Calculated properties

| Crystal | Case | Method | Remark | std. dev. of E_form over sites bordering voids at charge 0 [eV] |
|---|---|---|---|---|
| amorphous InGaZnO4 (quenching rate = 3 K/ps) containing one interstitial N2 molecule | vs. gas-phase N2, Fermi level set to the CB edge | r2SCAN | a learned potential made the glass; not checked against measurements; without dispersion | 0.19 |